Calculated properties

[rev-vdW-DF2] hydroxylated rutile SnO2(110), with 4.7 terminal OH and 4.7 bridging OH per nm², band of the torsion of OH bonded to Sn (3 modes per cell), in-plane cell area of 1.3 nm² (remark: such values missed their lab check in r2SCAN+rVV10): harmonic vibrational frequency (intensity-weighted average) = 581 cm-1
[r²SCAN+rVV10] Q³ α-cristobalite SiO2(101) surface (4.9 SiOH nm⁻²), band of the O-H stretch of OH bonded to Si (one mode per cell) at the reacting site after the step Mo(CO)6 → Mo(CO)5* + CO, in-plane cell area of 1.6 nm² (remark: such values missed their lab check in r2SCAN+rVV10; the product may have lower forms): ω_harm = 3847 cm-1, anharmonic wavenumber estimated from a Morse potential = 3661 cm-1, harmonic frequency with H replaced by D = 2802 cm-1